Simulation summary

We ran PBEsol on Pb3S2Se [P4/mmm] and found that its Hill-averaged shear modulus G_H is 31.17 GPa, its VRH Young's modulus is 79.15 GPa, its C11 is 96.89 GPa, its C12 is 60.51 GPa, its C13 is 14.20 GPa and its C33 is 144.0 GPa. When MoRu3 [P6_3/mmc] is calculated with LDA, the volume per atom is 13.5 Å³ per atom.